* Pb3SnTe4 (No. 65): evGW0@r²SCAN theoretical min. direct gap 0.506 eV
* LaO6RuSr2 (No. 2): LDA (remark: not the ground state) highest spin magnetic moment among all atomic sites 1.911 μB